RhOsSbTeS₂ (space group P2₁, no. 4) by HSE06 → calculated direct gap Eg^dir 1.68 eV, calculated Eg^SOC 1.12 eV
SmInS₂ (space group R3̄m, no. 166) by HSE06 (remark: 4f levels left out) → calculated direct gap Eg^dir 2.55 eV